Simulation summary

r²SCAN+rVV10 predicts that one Kr atom in amorphous phase of Y2Si2O7 (at one cell's bottleneck, in a ring of 4 Y, 2 Si and 6 O atoms, centred 1.39 Å from the nearest atom of the undisturbed glass, closest contact Kr to O 2.71 Å, at the transition state) (remark: a learned potential made the glass; bonds of the glass change; a lower path may be missing) has an atoms-in-molecules (AIM) charge on krypton of 0.02 e, a largest single-atom displacement of the glass network of 1.40 Å and a distortion energy of the glass matrix of 3.85 eV.